At the DFT (LDA) level, PdS6Br2 (P-1) shows an electron effective mass m* of 1.03 m_e.
According to r2SCAN+D4, SiCl4 (I-43m) (at 2 GPa) has an electron effective mass m* of 0.89 m_e.